At the DFT-LDA level, NaBa3BiO6 (space group R-3c) (+2% uniaxial strain along [1-100]) shows an energy relative to the unstrained cell of 2.134 meV/atom and a uniaxial stress, positive in tension of 2.182 GPa.
At the DFT (PBE) level, Cs3SbAsBr9 (space group P3m1) shows a formation energy of -1.3 eV per atom.
At the rigid-ion Morse (force field) level, BaSrTi2O6 (space group P4/mmm) (+1.6% uniaxial strain along [001], other dimensions held) shows an energy relative to the unstrained cell of 2.223 meV/atom and a uniaxial stress, positive in tension of 3.489 GPa.
According to DFT-LDA, GeTiO3 (space group R-3, #148) has a theoretical band gap of 1.1 eV.